DFT (PBEsol) run on YRh4CuGa2 (space group P4/mmm), Sn_Ga (14-fold site), 1 in 8 finished: substitution energy = -0.22 eV